Computed values

| crystal | space group | case | theory | result |
|---|---|---|---|---|
| sodium yttrium indium iodide (Na2YInI6) | R3 | - | HSE06 | lattice constant a 8.097 Å; lattice constant c 22.29 Å |
| Na2LiTaS4 | P-42m | W substituting for Ta, 1 in 4 | LDA | theoretical widest gap near the Fermi level 2.479 eV; theoretical gap between filled and empty levels 0.000 eV |